{"formula": "L10 CuNi", "sg": "P4/mmm", "case": "+1% [100] uniaxial strain", "xc": "DFT-PBEsol", "lowest optical phonon at the zone centre (negative if imaginary) [cm⁻¹]": 202.0}
{"formula": "Ba2ZrNbO6", "sg": "Fm-3m", "xc": "DFT-r2SCAN", "lowest optical phonon at the zone centre (negative if imaginary) [cm⁻¹]": 110.1}
{"formula": "InGa₅As₂N₈", "sg": "P4̄2m", "xc": "DFT-PBEsol", "lowest optical phonon at the zone centre (negative if imaginary) [cm⁻¹]": -253.8}
{"formula": "LiScO2", "sg": "Pnma", "xc": "SevenNet-0 (machine-learned potential)", "lowest optical phonon at the zone centre (negative if imaginary) [cm⁻¹]": 101.1}
{"formula": "InAlSb₂", "sg": "R3m", "xc": "DFT-PBE", "lowest optical phonon at the zone centre (negative if imaginary) [cm⁻¹]": 41.12}
{"formula": "TiCuAl₂", "sg": "Pmn2₁", "xc": "PET-OMat-S (machine-learned potential)", "lowest optical phonon at the zone centre (negative if imaginary) [cm⁻¹]": 86.94}
{"formula": "α-NaAlO₂", "xc": "DFT-PBE", "remark": "doubtful", "lowest optical phonon at the zone centre (negative if imaginary) [cm⁻¹]": 191.2, "birefringence (extraordinary less ordinary index)": -0.067}
{"formula": "rhombohedral KNbO3", "sg": "R3m", "case": "-1% uniaxial strain along [0001]", "xc": "DFT-PBE", "lowest optical phonon at the zone centre (negative if imaginary) [cm⁻¹]": 172.8, "mean electronic relative permittivity": 5.191, "experiment": "unstrained KNbO3 (Amm2): electronic permittivity = 4.69"}